DFT results

Q: What does HSE06 give for the Mn_Ga-Cd_Ga associate in wurtzite GaN (charge 0, spin 3/2, about Cs symmetry, nucleus: Ga with 4 N at 1.94 to 1.97 Å, 3.17 Å from the atom with the most spin, mean of 2 alike) (remark: the isotropic part lacks core polarization)?
A: The isotropic hyperfine parameter a(⁶⁹Ga) is 13.2 MHz and the Ga-69 dipolar hyperfine constant A_dip (A∥ = A_iso + 2A_dip) is 0.76 MHz.

Task: estimate the HSE06 result for the Hᵢ-Li_Ga associate in monoclinic Ga₂O₃ (charge 0, spin 1/2, on the Ga site with 4 O at a mean 1.84 Å, about C1 symmetry, nucleus: Ga with 6 O at 1.92 to 2.08 Å, 2.0 Å from the atom with the most spin) (remark: the isotropic part lacks core polarization).
Answer: isotropic hyperfine parameter a(⁶⁹Ga) -56.8 MHz and Ga-69 dipolar hyperfine constant A_dip (A∥ = A_iso + 2A_dip) -0.38 MHz

Task: estimate the HSE06 result for the Hᵢ-N_As associate in zincblende GaAs (space group F4̄3m) (charge 0, spin 1/2, about C3v symmetry, nucleus: Ga with 4 As at 2.44 to 2.45 Å, 3.9 Å from the atom with the most spin, mean of 3 alike) (remark: the isotropic part lacks core polarization).
Answer: isotropic hyperfine parameter a(⁶⁹Ga) 124 MHz and Ga-69 dipolar hyperfine constant A_dip (A∥ = A_iso + 2A_dip) 5.66 MHz

Task: estimate the r2SCAN on HSE06 geometries result for the Hᵢ-Zn_Ga associate in zincblende GaP (charge -1, spin 1/2, about Cs symmetry, nucleus: Ga with 4 P at 2.34 to 2.37 Å and 1 H at 2.54 Å, 3.85 Å from the atom with the most spin, mean of 2 alike) (remark: this charge is never the stable one; the isotropic part lacks core polarization; in a test radical the isotropic part was over 25% off the all-electron value).
Answer: isotropic hyperfine parameter a(⁶⁹Ga) 196 MHz and Ga-69 dipolar hyperfine constant A_dip (A∥ = A_iso + 2A_dip) 4.09 MHz